First-principles data

D88 Ti₅Si₃, cell and coordinates from the r²SCAN meta-GGA
functional: HSE06 + Boltzmann transport with a constant mean free path
remark: the same calculation in r2SCAN missed its lab check
ordinary weak-field Hall coefficient at 295 K (negative if electron-like) (field along a): 1.47 ×10⁻¹⁰ m³/C
ordinary weak-field Hall coefficient at 295 K (negative if electron-like) (field along c): 6.44 ×10⁻¹⁰ m³/C
ordinary weak-field Hall coefficient at 295 K (negative if electron-like) (averaged over directions): 3.13 ×10⁻¹⁰ m³/C

Al₃Ni (Pnma), N in an interstitial position
functional: DFT (r2SCAN)
remark: not checked against measurements
formation energy relative to that of N's most stable site (extreme Al-rich limit, where a native defect costs no energy): 0.81 eV
formation energy relative to that of N's most stable site (extreme Ni-rich limit, where a native defect costs no energy): 0.00 eV
formation energy relative to that of N's most stable site (chemical potentials midway between their two extremes): 0.00 eV

amorphous InGaZnO_x (In/Ga/Zn molar ratio 2/2/1), In atom (bonded to 5 O; to 6 O without the defect; 3.87 Å from the defect) at interstitial H (charge -1; as H on metal; nearest metals Zn at 1.9 Å, In at 1.9 Å, In at 2.1 Å, In at 3.2 Å and In at 3.3 Å)
functional: DFT (r2SCAN)
remark: not checked against measurements; a learned potential made the glass; usually not the lowest form at this charge; without the cell's charged background, about 0.2 eV higher per unit of positive charge; with the core hole its sign may differ
initial-state In 1s binding-energy shift (relative to its element's mean in the defect-free film): 0.19 eV
initial-state In 1s binding-energy shift (relative to the same atom without the defect): 0.00 eV

diamond (C), substitutional I atom, defect charge +1, concentration 1e20 cm⁻³, carrier-phonon scattering not included
functional: PBEsol (partly with r2SCAN force constants) + T-matrix and Boltzmann transport
remark: the same calculation in r2SCAN missed its lab check on dopants that give free carriers; from a small supercell, whose images affect the defect strongly; the force constants are rough
lattice thermal conductivity at 200 K: 499 W/(m K)
lattice thermal conductivity at 400 K: 344 W/(m K)
lattice thermal conductivity at 600 K: 322 W/(m K)